First-principles data

r²SCAN+D3(BJ) gives Sn2ReWS6Se2 (Cm) a N(E) within ~0.4 eV of E<sub>F</sub> of 0.253 states/eV per atom and an excess enthalpy over a mechanical mixture of C2/m SnWS<sub>3</sub>Se and C2/m SnReS<sub>3</sub>Se of -0.394 meV per atom.
DFT-PBEsol gives the rhombohedral La<sub>5</sub>NS<sub>4</sub>(11-20) surface (R-3m) (4.0-Å-thick slab) an E<sub>vac</sub> − E<sub>F</sub> of 2.36 eV.
DFT-r2SCAN gives tetragonal Ru-Co-Al compound Ru<sub>3</sub>CoAl<sub>4</sub> (I4/mmm) a N(E) within ~0.2 eV of E<sub>F</sub> of 0.607 states/eV per atom.
DFT-r2SCAN gives trigonal lanthanum plutonium bromide LaPuBr<sub>6</sub> (P-3) a magnetization M of 0.62 μB/atom.